DFT results

[r2SCAN+rVV10] organosilicate glass (SiCOH) with one methyl group to three Si (modelled as Si30C10O55H30), reaction Si-O + HF → Si-F + H-O of one molecule with one Si-O bond, at one 1.64 Å bond picked for a low transition state, with the attacked Si bonded to 3 O and 1 C, and the leaving O to 2 Si at an angle of 124° to the bond (remark: the glass is a bond-switching model): zero-point contribution to the precursor-state energy (referenced to the gas-phase molecule and pristine glass) = 0.07 eV, ΔE_ZPE at the TS (vs. free gas + empty glass) = 0.00 eV, ΔE_ZPE for the reaction (starting from the free gas and the empty glass) = 0.09 eV
[r2SCAN+rVV10] amorphous SiO2, reaction Si-O + H2S → Si-SH + H-O of one molecule with one Si-O bond, at one 1.64 Å bond picked for a low product, with the attacked Si bonded to 4 O, and the leaving O to 2 Si at an angle of 128° to the bond (remark: a learned potential made the glass): zero-point contribution to the precursor-state energy (referenced to the gas-phase molecule and pristine glass) = 0.07 eV, ΔE_ZPE at the TS (vs. free gas + empty glass) = -0.01 eV, ΔE_ZPE for the reaction (starting from the free gas and the empty glass) = 0.15 eV
[r2SCAN+rVV10] Si₂₇C₁₈O₄₅H₅₄ model of organosilicate glass (SiCOH) with a methyl-to-silicon ratio of 2:3, reaction Si-CH3 + HF → Si-F + CH4 of one molecule with one Si-CH3 bond, single typical site: bond length 1.83 Å, Si under attack with 3 O and 1 C neighbors, departing C with 3 H and 1 Si neighbors and angles to the bond of 108°, 111° and 113° (remark: the glass is a bond-switching model): zero-point contribution to the precursor-state energy (referenced to the gas-phase molecule and pristine glass) = 0.07 eV, ΔE_ZPE at the TS (vs. free gas + empty glass) = -0.03 eV, change in zero-point energy on reaction, from the free gas and the empty glass to the reacted glass and the free by-product = 0.04 eV
[r2SCAN+rVV10] non-crystalline SiOₓ of composition x = 1.75 (Si₄₀O₇₀ cell), reaction Si-O + H2O → Si-OH + H-O of one molecule with one Si-O bond, at one 1.64 Å bond picked for a low transition state and for a low product, with the attacked Si bonded to 3 O and 1 Si, and the leaving O to 2 Si at an angle of 139° to the bond (remark: the glass is a bond-switching model): zero-point contribution to the precursor-state energy (referenced to the gas-phase molecule and pristine glass) = 0.07 eV, ΔE_ZPE at the TS (vs. free gas + empty glass) = 0.01 eV, ΔE_ZPE for the reaction (starting from the free gas and the empty glass) = 0.10 eV
[r2SCAN+rVV10] H-free amorphous silicon oxycarbide with 9 at.% C (Si₄₂C₁₀O₆₄ model), reaction Si-O + H2O → Si-OH + H-O of one molecule with one Si-O bond, at one 1.68 Å bond selected for low transition-state and product energies, attacked Si coordinated by 3 O and 1 C, leaving O by 2 Si, Si–O–Si angle 125° (remark: the glass is a bond-switching model): zero-point contribution to the precursor-state energy (referenced to the gas-phase molecule and pristine glass) = 0.06 eV, ΔE_ZPE at the TS (vs. free gas + empty glass) = 0.02 eV, ΔE_ZPE for the reaction (starting from the free gas and the empty glass) = 0.12 eV
[r2SCAN+rVV10] hydrogenated amorphous silicon, with 10% H (modelled as H12Si108), reaction Si-Si + H2O → Si-OH + H-Si of one molecule with one Si-Si bond, at one 2.43 Å bond picked for a low transition state and for a low product, with the attacked Si bonded to 4 Si, and the leaving Si to 4 Si at angles of 62°, 91° and 119° to the bond (remark: a learned potential made the glass; some cells of the glass have a lower form): zero-point contribution to the precursor-state energy (referenced to the gas-phase molecule and pristine glass) = 0.04 eV, ΔE_ZPE for the reaction (starting from the free gas and the empty glass) = 0.00 eV
[r2SCAN+rVV10] a-SiCN:H (39 at.% H, Si₃₆N₂₂C₂₈H₅₄), reaction Si-CH3 + H2S → Si-SH + CH4 of one molecule with one Si-CH3 bond, one bond chosen for a low TS, 1.88 Å long, coordination 1 N + 3 C at the attacked Si and 3 H + 1 Si at the leaving C, angles to the bond at that C 106°, 112°, 116° (remark: the glass is a bond-switching model): zero-point contribution to the precursor-state energy (referenced to the gas-phase molecule and pristine glass) = 0.05 eV, ΔE_ZPE at the TS (vs. free gas + empty glass) = 0.03 eV, change in zero-point energy on reaction, from the free gas and the empty glass to the reacted glass and the free by-product = 0.08 eV
[r2SCAN+rVV10] amorphous-phase ZrO₂, reaction Zr-O + H2 → Zr-H + H-O of one molecule with one Zr-O bond, one scissile bond of 2.16 Å chosen for a low-energy product, 6 O around the attacked Zr, 3 Zr around the leaving O at 101° and 102° to the scissile bond (remark: a learned potential made the glass; other bonds change too; includes a lasting rearrangement of the glass): zero-point contribution to the precursor-state energy (referenced to the gas-phase molecule and pristine glass) = 0.21 eV
[r2SCAN+rVV10] borosilicate glass with an atomic ratio B:Si = 4:15 (modeled as Si₃₀B₈O₇₂), reaction Si-O + H2O → Si-OH + H-O of one molecule with one Si-O bond, one typical bond, r = 1.63 Å, θ(Si–O–Si) = 124°, nearest neighbors of attacked Si: 4 O, of leaving O: 2 Si (remark: the glass is a bond-switching model): zero-point contribution to the precursor-state energy (referenced to the gas-phase molecule and pristine glass) = 0.08 eV, ΔE_ZPE for the reaction (starting from the free gas and the empty glass) = 0.08 eV
[r2SCAN+rVV10] amorphous-phase Si₂N₂O, reaction Si-O + HF → Si-F + H-O of one molecule with one Si-O bond, at a typical Si–O–Si linkage of 114°, breaking bond 1.64 Å, target Si bonded to 1 O and 3 N, leaving O to 2 Si (remark: a learned potential made the glass): zero-point contribution to the precursor-state energy (referenced to the gas-phase molecule and pristine glass) = 0.08 eV
[r2SCAN+rVV10] amorphous Ga2O3, reaction Ga-O + H2O → Ga-OH + H-O of one molecule with one Ga-O bond, at one 1.89 Å bond picked for a low transition state, with the attacked Ga bonded to 5 O, and the leaving O to 3 Ga at angles of 103° and 118° to the bond (remark: a learned potential made the glass; other bonds change too): zero-point contribution to the precursor-state energy (referenced to the gas-phase molecule and pristine glass) = 0.05 eV, ΔE_ZPE for the reaction (starting from the free gas and the empty glass) = 0.10 eV
[r2SCAN+rVV10] P-doped silica glass (PSG, atomic P/Si = 1/8, Si₃₂P₄O₇₄ supercell), reaction Si-O + H2 → Si-H + H-O of one molecule with one Si-O bond, for one 1.63 Å Si–O bond chosen for its low-energy transition state, attacked Si coordinated by 4 O, leaving O by 2 Si, Si–O–Si angle 132° (remark: the glass is a bond-switching model): zero-point contribution to the precursor-state energy (referenced to the gas-phase molecule and pristine glass) = 0.07 eV, ΔE_ZPE at the TS (vs. free gas + empty glass) = 0.12 eV, ΔE_ZPE for the reaction (starting from the free gas and the empty glass) = 0.24 eV
[r2SCAN+rVV10] amorphous hydrogenated silicon nitride (SiN:H) with 20 atomic percent hydrogen (simulation cell Si₄₄N₆₂H₂₆), reaction Si-N + HF → Si-F + H-N of one molecule with one Si-N bond, representative scissile bond of 1.76 Å, attacked Si center 4-fold coordinated by N, departing N 3-fold by Si, angled 120° and 122° from that bond (remark: the glass is a bond-switching model): zero-point contribution to the precursor-state energy (referenced to the gas-phase molecule and pristine glass) = 0.06 eV
[r2SCAN+rVV10] hydrogenated amorphous SiC with 42 atomic percent hydrogen (simulated as Si₄₀C₄₄H₆₀), reaction Si-H + H2O → Si-OH + H2 of one molecule with one Si-H bond, for a single site chosen for its low-energy product, bond length 1.49 Å, the Si under attack bound to 1 H and 3 C and the departing H to 1 Si (remark: the glass is a bond-switching model): zero-point contribution to the precursor-state energy (referenced to the gas-phase molecule and pristine glass) = 0.07 eV, ΔE_ZPE at the TS (vs. free gas + empty glass) = -0.03 eV, change in zero-point energy on reaction, from the free gas and the empty glass to the reacted glass and the free by-product = -0.15 eV
[r2SCAN+rVV10] amorphous SiBCN with 8 at.% H (Si₂₈B₂₄N₅₄C₈H₁₀ model), reaction B-C + H2O → B-OH + H-C of one molecule with one B-C bond, for cleavage of one typical 1.55 Å bond between the attacked B center with 2 N and 1 C ligands and a leaving C shared by 2 B and 2 Si at 99, 111 and 118 degrees to that bond (remark: the glass is a bond-switching model; this glass's gap and easiest reactions may be those of defects): zero-point contribution to the precursor-state energy (referenced to the gas-phase molecule and pristine glass) = 0.09 eV, ΔE_ZPE at the TS (vs. free gas + empty glass) = -0.01 eV, ΔE_ZPE for the reaction (starting from the free gas and the empty glass) = 0.14 eV
[r2SCAN+rVV10] amorphous-phase TiSi₂O₆, reaction Ti-O + H2O → Ti-OH + H-O of one molecule with one Ti-O bond, one typical bond, r(Ti–O) = 1.79 Å, CN(attacked Ti) = 4 O, CN(leaving O) = 1 Si + 1 Ti, θ at O = 165° relative to the bond (remark: a learned potential made the glass; other bonds change too; counted from a lower form of the glass): zero-point contribution to the precursor-state energy (referenced to the gas-phase molecule and pristine glass) = 0.12 eV
[r2SCAN+rVV10] Si₂₂C₂₂O₃₃H₆₆ supercell representing low-k OSG (SiCOH) with one terminal methyl per Si, reaction Si-O + HCl → Si-Cl + H-O of one molecule with one Si-O bond, single site chosen for low product energy, bond length: 1.65 Å, attacked Si coordination: 3 O + 1 C, leaving O coordination: 2 Si, bond angle at that O: 128° (remark: the glass is a bond-switching model): zero-point contribution to the precursor-state energy (referenced to the gas-phase molecule and pristine glass) = 0.06 eV, ΔE_ZPE for the reaction (starting from the free gas and the empty glass) = 0.13 eV
[r2SCAN+rVV10] amorphous-phase HfAl₂O₅, reaction Hf-O + H2O → Hf-OH + H-O of one molecule with one Hf-O bond, at one 3.89 Å bond picked for a low transition state and for a low product, with the attacked Hf bonded to 6 O, and the leaving O to 1 Al and 2 Hf at angles of 64°, 67° and 134° to the bond (remark: a learned potential made the glass; other bonds change too; counted from a lower form of the glass): zero-point contribution to the precursor-state energy (referenced to the gas-phase molecule and pristine glass) = 0.08 eV
[r2SCAN+rVV10] amorphous-phase Hf₂Si₂O₅N₂, reaction Si-N + NH3 → Si-NH2 + H-N of one molecule with one Si-N bond, at one 1.78 Å bond picked for a low transition state and for a low product, with the attacked Si bonded to 3 O and 1 N, and the leaving N to 3 Si at angles of 116° and 120° to the bond (remark: a learned potential made the glass): zero-point contribution to the precursor-state energy (referenced to the gas-phase molecule and pristine glass) = 0.18 eV
[r2SCAN+rVV10] Si₃₂C₁₆O₄₈H₃₂ model of organosilicate glass (SiCOH) in which one bridge in four is CH₂, reaction Si-O + H2O → Si-OH + H-O of one molecule with one Si-O bond, one site picked for a low-lying product, d(Si–O) = 1.62 Å, ∠Si–O–Si = 162°, attacked Si bound to 4 O, leaving O to 2 Si (remark: the glass is a bond-switching model): zero-point contribution to the precursor-state energy (referenced to the gas-phase molecule and pristine glass) = 0.09 eV, ΔE_ZPE at the TS (vs. free gas + empty glass) = 0.00 eV, ΔE_ZPE for the reaction (starting from the free gas and the empty glass) = 0.11 eV
[r2SCAN+rVV10] amorphous-phase GeS₂, reaction S-S + HF → S-F + H-S of one molecule with one S-S bond, at one 2.05 Å bond picked for a low transition state and as typical, with the attacked S bonded to 1 S and 1 Ge, and the leaving S to 1 S and 1 Ge at an angle of 100° to the bond (remark: a learned potential made the glass): zero-point contribution to the precursor-state energy (referenced to the gas-phase molecule and pristine glass) = 0.05 eV, ΔE_ZPE for the reaction (starting from the free gas and the empty glass) = 0.01 eV
[r2SCAN+rVV10] amorphous-phase TiO₂, reaction Ti-O + NH3 → Ti-NH2 + H-O of one molecule with one Ti-O bond, for one 1.78 Å Ti–O bond chosen for its low-energy transition state, attacked Ti coordinated by 5 O, leaving O by 2 Ti, Ti–O–Ti angle 131° (remark: a learned potential made the glass): zero-point contribution to the precursor-state energy (referenced to the gas-phase molecule and pristine glass) = 0.15 eV
[r2SCAN+rVV10] amorphous-phase La₂Si₂O₇, reaction Si-O + H2O → Si-OH + H-O of one molecule with one Si-O bond, for a representative 1.64 Å bond between the Si under attack (bound to 4 O) and the leaving-group O (bound to 1 Si and 2 La, at 95° and 118° to the bond) (remark: a learned potential made the glass; other bonds change too): zero-point contribution to the precursor-state energy (referenced to the gas-phase molecule and pristine glass) = 0.13 eV, ΔE_ZPE for the reaction (starting from the free gas and the empty glass) = 0.08 eV
[r2SCAN+rVV10] BPSG (Si₂₈B₆P₄O₇₅ model, Si:B:P = 14:3:2), reaction B-O + HF → B-F + H-O of one molecule with one B-O bond, for cleavage of one typical 1.36 Å bond between the B under attack (bound to 3 O) and the departing O (bound to 1 B and 1 Si, bond angle 124°) (remark: the glass is a bond-switching model): zero-point contribution to the precursor-state energy (referenced to the gas-phase molecule and pristine glass) = 0.07 eV
[r2SCAN+rVV10] hydrogenated amorphous silicon carbonitride (SiCN:H) with 21% H (modelled as Si46N32C26H28), reaction Si-C + HF → Si-F + H-C of one molecule with one Si-C bond, at one 1.96 Å bond picked for a low transition state, with the attacked Si bonded to 1 N and 3 C, and the leaving C to 4 Si at angles of 85°, 110° and 132° to the bond (remark: the glass is a bond-switching model; this glass's gap and easiest reactions may be those of defects): zero-point contribution to the precursor-state energy (referenced to the gas-phase molecule and pristine glass) = 0.06 eV, ΔE_ZPE at the TS (vs. free gas + empty glass) = -0.03 eV, ΔE_ZPE for the reaction (starting from the free gas and the empty glass) = 0.14 eV
[r2SCAN+rVV10] amorphous MgSiO3, reaction Mg-O + H2O → Mg-OH + H-O of one molecule with one Mg-O bond, at one 1.91 Å bond picked for a low transition state, with the attacked Mg bonded to 5 O, and the leaving O to 1 Si and 2 Mg at angles of 88° and 170° to the bond (remark: a learned potential made the glass; other bonds change too): zero-point contribution to the precursor-state energy (referenced to the gas-phase molecule and pristine glass) = 0.13 eV
[r2SCAN+rVV10] amorphous GeO2, reaction Ge-O + H2O → Ge-OH + H-O of one molecule with one Ge-O bond, at one 1.76 Å bond picked as typical, with the attacked Ge bonded to 4 O, and the leaving O to 2 Ge at an angle of 126° to the bond (remark: a learned potential made the glass; other bonds change too): zero-point contribution to the precursor-state energy (referenced to the gas-phase molecule and pristine glass) = 0.12 eV, ΔE_ZPE for the reaction (starting from the free gas and the empty glass) = 0.12 eV
[r2SCAN+rVV10] amorphous-phase ZrSiO₄, reaction Si-O + H2O → Si-OH + H-O of one molecule with one Si-O bond, one scissile bond of 1.62 Å chosen for a low-energy product, 4 O around the attacked Si, 1 Si and 2 Zr around the leaving O at 90° and 171° to the scissile bond (remark: a learned potential made the glass; other bonds change too): zero-point contribution to the precursor-state energy (referenced to the gas-phase molecule and pristine glass) = 0.13 eV
[r2SCAN+rVV10] fluorosilicate glass (SiOF) with 7% F (modelled as Si36F8O68), reaction Si-O + HCl → Si-Cl + H-O of one molecule with one Si-O bond, at one 1.63 Å bond picked for a low transition state, with the attacked Si bonded to 4 O, and the leaving O to 2 Si at an angle of 132° to the bond (remark: the glass is a bond-switching model): zero-point contribution to the precursor-state energy (referenced to the gas-phase molecule and pristine glass) = 0.03 eV, ΔE_ZPE for the reaction (starting from the free gas and the empty glass) = 0.14 eV
[r2SCAN+rVV10] amorphous-phase Sc₂O₃, reaction Sc-O + H2O → Sc-OH + H-O of one molecule with one Sc-O bond, at one 2.11 Å bond picked for a low transition state and for a low product, with the attacked Sc bonded to 6 O, and the leaving O to 4 Sc at angles of 101°, 104° and 113° to the bond (remark: a learned potential made the glass): zero-point contribution to the precursor-state energy (referenced to the gas-phase molecule and pristine glass) = 0.07 eV
[r2SCAN+rVV10] non-crystalline SiOₓ of composition x = 1.5 (Si₄₄O₆₆ cell), reaction Si-O + H2O → Si-OH + H-O of one molecule with one Si-O bond, one site picked for a low-lying product, d(Si–O) = 1.63 Å, ∠Si–O–Si = 153°, attacked Si bound to 4 O, leaving O to 2 Si (remark: the glass is a bond-switching model): zero-point contribution to the precursor-state energy (referenced to the gas-phase molecule and pristine glass) = 0.10 eV, ΔE_ZPE at the TS (vs. free gas + empty glass) = 0.00 eV, ΔE_ZPE for the reaction (starting from the free gas and the empty glass) = 0.11 eV
[r2SCAN+rVV10] Si-rich a-SiN:H with 13 at.% H (Si₅₂N₅₆H₁₆ model), reaction Si-N + NH3 → Si-NH2 + H-N of one molecule with one Si-N bond, for one typical Si–N bond of length 1.71 Å, Si bound to 1 H and 3 N, departing N bound to 3 Si, Si–N–Si angles of 115° and 118° to this bond (remark: the glass is a bond-switching model; other bonds change too; includes a lasting rearrangement of the glass): zero-point contribution to the precursor-state energy (referenced to the gas-phase molecule and pristine glass) = 0.17 eV